DFT results

[r2SCAN meta-GGA] Sr2Pt3LiSn4 (space group P-4m2): V/N = 23.3 Å³/atom
[HSE06 hybrid DFT] WNi2 (space group I4/mmm), on the lattice of NbNi2: calculated band gap Eg = 0.00 eV
[r2SCAN+D3(BJ)] pentaborane (B₅H₉) (space group No. 107): average electron effective mass = 1.05 m_e
[r2SCAN meta-GGA] CrB-type niobium monoboride, +0.75% biaxial strain in the (001) plane: electronic density of states near the Fermi level (within about 0.2 eV) = 0.237 states/eV per atom, average Fermi velocity = 6.008 10⁵ m/s, strain energy Es = 2.237 meV/atom, ⟨σ∥⟩ (tension positive) = 4.198 GPa